Computed values

| Crystal | Symmetry | Method | Remark | Highest optical phonon frequency at Γ [cm-1] |
|---|---|---|---|---|
| Ag7Zn2Ga2 | Imm2 | PBEsol | without LO-TO splitting | 184 |
| CoAg3Cu2 | C2/m | MACE-MPA-0 (machine-learned potential) | without LO-TO splitting | 200 |
| MgRh3In2 | P-3m1 | PET-OMat-S (machine-learned potential) | without LO-TO splitting | 265 |
| Mg2Pd2In3 | C2/m | MACE-MPA-0 (machine-learned potential) | without LO-TO splitting | 212 |
| ordered Sr0.8Ca0.2Te | I4/mmm | PBEsol | without LO-TO splitting | 173 |
| ZrSn2S2Se4 | C2/m | rVV10 | without LO-TO splitting | 280 |
| WMoAl2N4 | P3m1 | PBEsol | without LO-TO splitting | 825 |
| Sc4Pd2AuIn | R-3m | PBEsol | without LO-TO splitting | 227 |
| Rb2PdH2 | I4/mmm | PET-OMat-S (machine-learned potential) | without LO-TO splitting | 1601 |
| CoPdSi | P4/nmm | PET-OMat-S (machine-learned potential) | without LO-TO splitting | 402 |
| YScIn2N4 | P21/m | SevenNet-l3i5 (machine-learned potential) | without LO-TO splitting | 549 |
| Ba2Ag | P-3m1 | SevenNet-l3i5 (machine-learned potential) | without LO-TO splitting | 82 |
| FeCoNi4 | Pmm2 | MEAM (force field) | without LO-TO splitting | 315 |
| Li2Ba2PSb | P-6m2 | PET-OMat-S (machine-learned potential) | without LO-TO splitting | 370 |
| Ta5RhPt4 | P4/mmm | PBEsol | without LO-TO splitting | 206 |
| LaY5As6 | C2/m | PBEsol | without LO-TO splitting | 203 |
| GaAl2Te3 | C2/m | MACE-MPA-0+D3(BJ) (machine-learned potential) | without LO-TO splitting | 382 |
| Ca6AgGa5 | Cmmm | PBEsol | without LO-TO splitting | 203 |
| Pd4Ag5 | I4/mmm | PET-OMAD-S (machine-learned potential) | without LO-TO splitting | 178 |
| Sc4Ag2ZnGa | R-3m | MACE-MPA-0 (machine-learned potential) | without LO-TO splitting | 189 |
| ScZrTaO6 | P42nm | SevenNet-l3i5 (machine-learned potential) | without LO-TO splitting | 785 |
| NbMo3 | R-3m | PET-MAD-S 1.6 (machine-learned potential) | without LO-TO splitting | 225 |
| Rh2Pd7 | P-31m | PBEsol | without LO-TO splitting | 216 |
| CaAg2In | P63/mmc | PBEsol | without LO-TO splitting | 200 |
| FrPbCO3F | P-6m2 | PBEsol | without LO-TO splitting | 1409 |
| SnGe4Se4Te | R3m | PBEsol | without LO-TO splitting | 188 |
| Ag2PdSn | P-6m2 | PET-OMAD-S (machine-learned potential) | without LO-TO splitting | 186 |
| LaRh2NiGa4 | R-3m | PBEsol | without LO-TO splitting | 221 |
| CsInVCl6 | P312 | PBEsol | not the ground state; without LO-TO splitting | 295 |
| Ag3Cu2 | R-3m | PBEsol | without LO-TO splitting | 239 |
| Co3Ni2Ag | P-6m2 | r2SCAN | without LO-TO splitting | 277 |
| BaAgF6 | R-3m | BLYP | without LO-TO splitting | 450 |